Computed values

According to PBEsol ΔSCF on HSE06+D3(BJ) geometries, a Mo atom (bonded to 5 S at 2.35 to 2.40 Å; 2.4 Å from the defect's centre; 3.0 Å into the monolayer MoS2 from the other interface) at an S vacancy (charge -1; spin moment 1 μB; 1.5 Å into the monolayer MoS2 from the interface) in a stack of amorphous HfO2 on monolayer MoS2 (remark: atoms' shifts narrowly missed their lab check; one small model of the interface; the mean of any spin-split line) has a Mo 3d XPS shift relative to the mean line of pristine monolayer MoS2 of -0.82 eV.
At the PBEsol ΔSCF on r2SCAN geometries level, a Mo atom (bonded to 1 O at 2.36 Å, 8 Mo at 2.52 to 3.05 Å and 1 La at 3.10 Å; bonded to the added La; in the electrode's outer plane) at La on Mo's site (1.6 Å into the amorphous SiO2 from the electrode's outer plane) in a stack of amorphous SiO2 between Mo(110) electrodes with 1.8 more O per nm² (remark: atoms' shifts narrowly missed their lab check; one small model of the interface; the stack has a lower, rebuilt form; includes a wider rearrangement of the stack; atoms move off their sites) shows a Mo 3d binding energy shift with respect to the same atom without the defect of -0.37 eV, an initial-state part of the defect-induced Mo 3d BE shift (same atom, with vs. without the defect) of -0.40 eV and a core-hole screening contribution to the Mo 3d shift with respect to the same atom in the absence of the defect of 0.03 eV.